First-principles data

[transition-state theory on optB88-vdW//r2SCAN+rVV10] amorphous SiO2 with 4.1 OH/nm², RuO4 adsorbed, 1.45 nm² cell, gas at 10 Pa (remark: not checked against measurements; one patch of a glass that a learned potential made; the slab has a lower form): log10(equilibrium coverage) of the molecularly adsorbed species at 250 °C, as a fraction of sites and with reactions neglected = -5.3